DFT results

We ran DFT (PBEsol) on Ni5Pd (space group P-3m1) and found that its elastic constant C13 is 131.9 GPa, its elastic constant C33 is 395.8 GPa, its elastic constant C44 is 86.16 GPa, its largest local magnetic moment (spin contribution) is 0.706 μ_B and its Hill-averaged Poisson ratio is 0.307. When iridium diboride (space group Pmmn) is calculated with MS-PBEl, the formation energy per atom is -0.04 eV/atom. We ran BEEF-vdW on AlGe3Rh4Y2 (space group P-4m2) and found that its electronic DOS in a window of about ±0.4 eV centered on the Fermi energy is 0.602 states/eV per atom. We ran r2SCAN meta-GGA on a neutral Zn-on-Y antisite in YZnIn6 (space group P4/mmm) (32-atom cell, from the pure elements) and found that its ΔE_f is 2.57 eV. When Co3Mn2Ta (space group Cmmm) is calculated with MACE-MPA-0 (machine-learned potential), the atomic volume is 12.8 Å^3/atom. We ran DFT-LDA on K2AgNiBr6 (space group R-3) and found that its electronic DOS in a window of about ±0.2 eV centered on the Fermi energy is 0.361 states/eV per atom and its largest local magnetic moment (spin contribution) is 0.000 μ_B. We ran r2SCAN meta-GGA on neutral H at an interstitial site in Hg4SSe2Te (space group I-42m) (32-atom cell, from the pure elements) and found that its ΔE_f is 0.72 eV. We ran DFT (PBEsol) on TaRhCu4 (space group F-43m) and found that its formation energy per atom is -0.14 eV/atom. When neutral Ag on the Cu site (site 3 of 3) in Ag2Cu3NiSn2 (space group Pm) (32-atom cell) is calculated with r2SCAN meta-GGA, the avg. 1NN radial relaxation around the defect (+ outward, − inward) is 0.050 Å and the largest host-atom relaxation distance is 0.091 Å. When Ga3GdPd2 (space group P6/mmm) is calculated with r2SCAN meta-GGA, the magnetic moment per atom is 1.20 Bohr magnetons per atom. We ran WC on BaP3Pt2 (space group P2_1/c) (remark: doubtful: it includes the strain energy of another functional's geometry) and found that its formation energy per atom is -0.91 eV/atom. When In3Ga2P4Sb (space group R3m) is calculated with r2SCAN meta-GGA, the atomic volume is 25.2 Å^3/atom. When the (110) surface of V3Mo (space group Cmcm) (4.9 Å film) is calculated with DFT (PBEsol), the work function φ is 4.06 eV. We ran DFT (PBEsol) on Al2CaIn2Se7SrTe (space group P1) (remark: doubtful) and found that its harmonic mean of the directional hole effective masses is 0.691 m0. We ran DFT-LDA on a Hg atom occupying a Ga lattice site in CdGaNO (space group Pca2_1) (1 in 8) and found that its total spin moment m_s of the cell is 1 μ_B and its largest local magnetic moment (spin contribution) is 0.484 μ_B. We ran r2SCAN meta-GGA on Al3InSbTe3 (space group Immm) and found that its theoretical E_gap is 0.00 eV.